First-principles data

Mg2Pd2CuZn5 (P4/mbm, No. 127)
functional: r2SCAN
interband ε2 at 3 eV: 6.9
interband ε2 at 5 eV: 4.6